formula & system & method & remark & E(products) − E(reactants) per pair of charges put on the faces when the bare slab takes up H₂O [eV] \\
\hline
unsupported 6-cation-layer (001) slab cleaved from ferroelectric o-Hf₀.₅Zr₀.₅O₂ (Pca21) & polar axis c, Hf and Zr in alternate planes, at -1.5% biaxial strain, with 1 × (OH⁻ added on the positive face and H⁺ added on the negative face) per 26 Å² cell & LDA on r2SCAN+rVV10 geometries & not checked against measurements; rough, as the bare film leaves this phase & -1.328 \\